Simulation summary

DFT-r2SCAN run on LaNi2Sb2 in P4/nmm finished: ρ = 8.18 g/cc, energy relative to competing phases = -23 meV per atom, E_coh = 4.39 eV atom⁻¹, electronic density of states at the Fermi level N(EF) = 0.42 per eV per atom
DFT-r2SCAN run on RbH in Pm-3m finished: ρ = 3.16 g/cc, energy relative to competing phases = 36 meV per atom, E_coh = 1.76 eV atom⁻¹; vs lab value: RbH (Fm-3m): cohesive energy = 82.8 kcal/mol (298 K); RbH (cubic, Fm-3m): density = 2.6 g/cm³ (298 K)
DFT-r2SCAN run on Ca6Cu16Al7 in Fm-3m finished: ρ = 5.09 g/cc, E_coh = 3.69 eV atom⁻¹, electronic density of states at the Fermi level N(EF) = 0.41 per eV per atom
DFT-r2SCAN run on LaWN3 in R3c finished: ρ = 9.35 g/cc, energy relative to competing phases = -93 meV per atom, E_coh = 6.47 eV atom⁻¹
r2SCAN+rVV10 run on SrPd3H in Pm-3m finished: ρ = 9.10 g/cc, energy relative to competing phases = 75 meV per atom, E_coh = 3.93 eV atom⁻¹, electronic density of states at the Fermi level N(EF) = 0.22 per eV per atom
DFT-r2SCAN run on SrCuPS4 in Cc finished: ρ = 3.30 g/cc, E_coh = 3.98 eV atom⁻¹
DFT-r2SCAN run on BaAcAl6 in Pmma finished: ρ = 4.34 g/cc, energy relative to competing phases = 15 meV per atom, E_coh = 3.73 eV atom⁻¹, electronic density of states at the Fermi level N(EF) = 0.37 per eV per atom
DFT-r2SCAN run on V2Au6AlC in P2/m, spin-restricted finished: ρ = 14.39 g/cc, E_coh = 4.37 eV atom⁻¹, electronic density of states at the Fermi level N(EF) = 0.45 per eV per atom
DFT-r2SCAN run on Ca3V2O8 in C2/m finished: ρ = 3.47 g/cc, energy relative to competing phases = 1 meV per atom, E_coh = 6.01 eV atom⁻¹; vs lab value: Ca3V2O8 (II, trigonal, R3c): density = 3.172 g/cm³
DFT-r2SCAN run on InTaS2 in P-6m2 finished: ρ = 7.14 g/cc, energy relative to competing phases = -36 meV per atom, E_coh = 5.07 eV atom⁻¹, electronic density of states at the Fermi level N(EF) = 0.34 per eV per atom
r2SCAN+rVV10 run on MnClF in Pmmn finished: ρ = 3.26 g/cc, E_coh = 4.12 eV atom⁻¹
DFT-r2SCAN run on rhombohedral BaCeO3 in R-3c finished: ρ = 6.30 g/cc, energy relative to competing phases = -36 meV per atom, E_coh = 6.33 eV atom⁻¹; vs lab value: BaCeO3 (tetragonal perovskite): density = 6.363 g/cm³ (theoretical density)
DFT-r2SCAN run on SmTmBC2 in I4mm finished: ρ = 8.04 g/cc, energy relative to competing phases = 33 meV per atom, electronic density of states at the Fermi level N(EF) = 0.42 per eV per atom
r2SCAN+rVV10 run on Ac2Ni2Hg in Cmmm finished: ρ = 10.42 g/cc, energy relative to competing phases = -12 meV per atom, E_coh = 4.01 eV atom⁻¹, electronic density of states at the Fermi level N(EF) = 0.74 per eV per atom
DFT-r2SCAN run on Cs2NiCuAs2 in Pmc2_1 finished: ρ = 4.83 g/cc, E_coh = 3.01 eV atom⁻¹, electronic density of states at the Fermi level N(EF) = 0.595 per eV per atom
DFT-r2SCAN run on RbLiIn2O4 in R3m finished: ρ = 5.85 g/cc, energy relative to competing phases = 28 meV per atom, E_coh = 4.13 eV atom⁻¹
r2SCAN+rVV10 run on KGaBr4 in P2_12_12_1 finished: ρ = 3.52 g/cc, E_coh = 2.99 eV atom⁻¹
DFT-r2SCAN run on half-Heusler LuPdSb finished: ρ = 9.83 g/cc, energy relative to competing phases = -168 meV per atom, E_coh = 4.83 eV atom⁻¹
DFT-r2SCAN run on HeTi8C4 in R-3m finished: ρ = 4.40 g/cc, E_coh = 5.70 eV atom⁻¹, electronic density of states at the Fermi level N(EF) = 0.704 per eV per atom
DFT-r2SCAN run on Zn2GeO4 in I-42d finished: ρ = 5.27 g/cc, energy relative to competing phases = 17 meV per atom, E_coh = 4.33 eV atom⁻¹; vs lab value: Zn2GeO4 (hexagonal, R-3): density = 4.82 g/cm³
DFT-r2SCAN run on SrHgO2 in R-3m finished: ρ = 6.58 g/cc, energy relative to competing phases = -161 meV per atom, E_coh = 3.84 eV atom⁻¹
DFT-r2SCAN run on Sr2MgGe2 in Cmcm finished: ρ = 4.18 g/cc, energy relative to competing phases = 16 meV per atom, E_coh = 3.27 eV atom⁻¹, electronic density of states at the Fermi level N(EF) = 0.12 per eV per atom
r2SCAN+rVV10 run on Lu2Te3 in Fddd finished: ρ = 7.49 g/cc, E_coh = 4.89 eV atom⁻¹; vs lab value: density = 7.8 g/cm³
vdW-DF-cx run on Tl2PtSe4 in I4/m finished: ρ = 7.62 g/cc, energy relative to competing phases = 125 meV per atom
DFT-r2SCAN run on α-LiGaO2 in R-3m finished: ρ = 5.12 g/cc, energy relative to competing phases = 34 meV per atom, E_coh = 4.68 eV atom⁻¹; vs lab value: LiGaO2 (phase not stated): density = 4187 kg/m³ (single crystal, orthorhombic 2mm)
r2SCAN+rVV10 run on RbSrCl3 in Pnma finished: ρ = 3.09 g/cc, E_coh = 4.02 eV atom⁻¹
r2SCAN+rVV10 run on Rb5TeCl3 in Cmcm finished: ρ = 3.15 g/cc, E_coh = 3.06 eV atom⁻¹
DFT-PBEsol run on Sr2Pd6B in Fm-3m finished: ρ = 9.21 g/cc, electronic density of states at the Fermi level N(EF) = 0.18 per eV per atom
DFT-r2SCAN run on Li3Ca3Cu2P2 in R3m finished: ρ = 2.82 g/cc, E_coh = 3.24 eV atom⁻¹, electronic density of states at the Fermi level N(EF) = 0.297 per eV per atom
DFT-r2SCAN run on RbLuSnO4 in Pnma finished: ρ = 7.34 g/cc, energy relative to competing phases = 38 meV per atom, E_coh = 5.32 eV atom⁻¹
vdW-DF-cx run on IF5 in P4 finished: ρ = 2.32 g/cc; vs lab value: IF5 (C2/c): density = 3.75 g/cm³ (273 K)
r2SCAN+rVV10 run on Pt23Ag8Ge5 in C2 finished: ρ = 17.01 g/cc, energy relative to competing phases = 32 meV per atom, E_coh = 5.36 eV atom⁻¹, electronic density of states at the Fermi level N(EF) = 0.49 per eV per atom